Simulation summary

Formula, Theory, Remark, Result
vertical Sb2Te3/MoTe2 heterostructure of monolayers, r2SCAN+rVV10, -, interlayer binding energy 16.4 meV/Å²; vertical distance between the layers 3.69 Å; interface dipole barrier 0.0338 eV
rhombohedral Bi(01-15) on a tetragonal Bi2O2Se(101) substrate, r2SCAN+rVV10 with HSE06 band edges, this method failed a lab check: a barrier's change between two metals on one substrate, n-type Schottky barrier height 0.00345 eV; p-type Schottky barrier height 0.945 eV